Mg3ZnO4 [Cmmm], -2.4% uniaxial strain along [010]
functional: LAK
remark: doubtful
hole effective mass (harmonic mean over directions): 1.380 m_0

trigonal ordered Hf0.5Ti0.5SnO4 [#156], +1.5% strain along the [0001] axis, no transverse cell relaxation
functional: GGA-PBEsol
hole effective mass (harmonic mean over directions): 2.969 m_0
energy difference ΔE with respect to the unstrained lattice: 2.057 meV per atom
uniaxial stress (tension positive): 1.557 GPa

orthorhombic ordered W0.75Mo0.25Se2 [#44], -0.75% isotropic strain within the (010) plane
functional: GFN1-xTB (tight binding)
hole effective mass (harmonic mean over directions): 0.831 m_0
energy difference ΔE with respect to the unstrained lattice: 1.264 meV per atom
avg. in-plane stress (+ = tension): -1.447 GPa

rhombohedral scandium indium gallium oxide ScInGa2O6 [#146]
functional: GGA-PBEsol
remark: doubtful
hole effective mass (harmonic mean over directions): 1.931 m_0

tetragonal ordered Sn0.1Si0.4Ge0.5 [#82], +2% strain along the [100] axis, no transverse cell relaxation
functional: GGA-PBEsol
hole effective mass (harmonic mean over directions): 0.122 m_0
energy difference ΔE with respect to the unstrained lattice: 3.591 meV per atom
uniaxial stress (tension positive): 2.578 GPa

beta-Mg3As2 [P-3m1], -1% biaxial strain in the (10-10) plane
functional: revTPSS
hole effective mass (harmonic mean over directions): 0.196 m_0
energy difference ΔE with respect to the unstrained lattice: 1.207 meV per atom
avg. in-plane stress (+ = tension): -0.904 GPa

TiSi3O8 [P3m1]
functional: GGA-PBE
hole effective mass (harmonic mean over directions): 1.500 m_0

hexagonal magnesium telluride MgTe [#186], at 3 gigapascals
functional: GGA-PBE
hole effective mass (harmonic mean over directions): 0.466 m_0